{"formula": "Rb4CaBr6", "sg": "R-3c", "xc": "DD-r2SCANH", "theoretical widest band gap in the vicinity of the Fermi level [eV]": 7.228, "theoretical electronic gap between occupied and empty levels [eV]": 7.228}
{"formula": "double perovskite MgLa2TiO6", "xc": "vdW-DF3-opt2", "theoretical widest band gap in the vicinity of the Fermi level [eV]": 3.254, "theoretical electronic gap between occupied and empty levels [eV]": 3.254}
{"formula": "Ga2Al3PAs4", "sg": "Imm2", "xc": "HSE06", "theoretical widest band gap in the vicinity of the Fermi level [eV]": 2.090, "theoretical electronic gap between occupied and empty levels [eV]": 2.090}
{"formula": "Ni3Se4O10Cl2", "sg": "C2/m", "case": "Fe replacing Ni (site 1 of 2), 11.1% Fe substitution", "xc": "DSH", "remark": "not the ground state", "theoretical widest band gap in the vicinity of the Fermi level [eV]": 4.965, "theoretical electronic gap between occupied and empty levels [eV]": 4.965, "net spin magnetisation per cell [Bohr magnetons]": 20, "maximum local spin moment [Bohr magnetons]": 3.713}
{"formula": "RbKAuP", "sg": "P2_1/m", "case": "Zn replacing Au, 1/8 substitution", "xc": "HSE06", "theoretical widest band gap in the vicinity of the Fermi level [eV]": 1.343, "theoretical electronic gap between occupied and empty levels [eV]": 0.000}
{"formula": "sodalite-type tetracalcium trialuminate", "case": "Cu replacing Ca, 1/8 substitution", "xc": "HSE06", "theoretical widest band gap in the vicinity of the Fermi level [eV]": 2.755, "theoretical electronic gap between occupied and empty levels [eV]": 1.908, "net spin magnetisation per cell [Bohr magnetons]": 1, "maximum local spin moment [Bohr magnetons]": 0.774}
{"formula": "Sb2VO5", "sg": "P-1", "case": "Bi replacing Sb, 1/8 substitution", "xc": "RS-DDH", "remark": "doubtful", "theoretical widest band gap in the vicinity of the Fermi level [eV]": 3.150}
{"formula": "MgCdZn4S6", "sg": "P3m1", "case": "neutral vacancy on the S sublattice (site 4 of 6), periodic cell with 36 atoms", "xc": "DD-r2SCANH", "theoretical widest band gap in the vicinity of the Fermi level [eV]": 2.904, "theoretical electronic gap between occupied and empty levels [eV]": 2.904}